Within DFT-r2SCAN, YZrRh<sub>2</sub> (Fm-3m) is found to have a shear elastic modulus of 26.3 GPa and a modulus of elasticity of 74.2 GPa. Within DFT-r2SCAN, CaCeReH6 (F-43m) is found to have a shear elastic modulus of 43 GPa and a modulus of elasticity of 107 GPa. Within DFT-r2SCAN, Zr<sub>2</sub>Ga<sub>3</sub>C<sub>4</sub> (P6<sub>3</sub>/mmc) is found to have a shear elastic modulus of 140 GPa and a modulus of elasticity of 335 GPa. Within r2SCAN+rVV10, Y<sub>4</sub>C<sub>2</sub>Cl<sub>5</sub> (C2/m) is found to have a shear elastic modulus of 23 GPa and a modulus of elasticity of 58 GPa. Within r2SCAN+rVV10, Cu2HgO4 (I41/a) is found to have a shear elastic modulus of 45 GPa and a modulus of elasticity of 122 GPa. BaLaPd2Sb2 (P-3m1) was studied in r2SCAN+rVV10, where its shear elastic modulus equals 29 GPa and its modulus of elasticity equals 77 GPa. Cu<sub>2</sub>GaAlTe<sub>4</sub> (I-42m) was studied in r2SCAN+rVV10, where its shear elastic modulus equals 27 GPa and its modulus of elasticity equals 71 GPa. Within DFT-r2SCAN, Nb9Mn2Ge8 (Pnma) is found to have a shear elastic modulus of 88 GPa and a modulus of elasticity of 223 GPa. Within DFT-r2SCAN, TlWCl<sub>6</sub> (Cm) is found to have a shear elastic modulus of 4 GPa and a modulus of elasticity of 10 GPa. Ti<sub>2</sub>ZnAl<sub>3</sub> (Cmmm) was studied in DFT-r2SCAN, where its shear elastic modulus equals 87 GPa and its modulus of elasticity equals 210 GPa. Pt<sub>5</sub>Ag<sub>6</sub> (C2/m) was studied in DFT-r2SCAN, where its shear elastic modulus equals 48 GPa and its modulus of elasticity equals 131 GPa. Within r2SCAN+D4, pyrophyllite dehydroxylate (Al<sub>2</sub>Si<sub>4</sub>O<sub>11</sub>) is found to have a shear elastic modulus of 37 GPa and a modulus of elasticity of 90 GPa. Within DFT-r2SCAN, tetragonal MnV<sub>2</sub>O<sub>4</sub> (I4<sub>1</sub>/amd) is found to have a shear elastic modulus of 55 GPa and a modulus of elasticity of 150 GPa. Within DFT-r2SCAN, Sc<sub>2</sub>Ni<sub>3</sub>Si<sub>4</sub> (Cmce) is found to have a shear elastic modulus of 79 GPa and a modulus of elasticity of 203 GPa. Within DFT-r2SCAN, NbV4Ni4P4 (I4/m) is found to have a shear elastic modulus of 111 GPa and a modulus of elasticity of 284 GPa. Within DFT-r2SCAN, ThRhGa (P-62m) is found to have a shear elastic modulus of 41 GPa and a modulus of elasticity of 112 GPa. Within r2SCAN+rVV10, 1T'-molybdenum ditelluride is found to have a shear elastic modulus of 18 GPa and a modulus of elasticity of 46 GPa. TcIr<sub>8</sub> (I4/mmm) was studied in r2SCAN+rVV10, where its shear elastic modulus equals 250 GPa and its modulus of elasticity equals 618 GPa. silver permanganate (P2<sub>1</sub>/c) was studied in DFT-r2SCAN, where its shear elastic modulus equals 12 GPa and its modulus of elasticity equals 33 GPa. Within r2SCAN+rVV10, MgBe<sub>2</sub>Te<sub>3</sub> (Cc) is found to have a shear elastic modulus of 27 GPa and a modulus of elasticity of 69 GPa. Within DFT-r2SCAN, Hf<sub>5</sub>MnRu<sub>4</sub> (P4/mmm) is found to have a shear elastic modulus of 100 GPa and a modulus of elasticity of 257 GPa. Within r2SCAN+rVV10, Sc<sub>2</sub>GaTe (P6<sub>3</sub>/mmc) is found to have a shear elastic modulus of 37 GPa and a modulus of elasticity of 94 GPa. Within r2SCAN+rVV10, Ru11TcO48 (P1) is found to have a shear elastic modulus of 11 GPa and a modulus of elasticity of 28 GPa. Within DFT-r2SCAN, PdCu<sub>3</sub> (R-3m) is found to have a shear elastic modulus of 61 GPa and a modulus of elasticity of 163 GPa.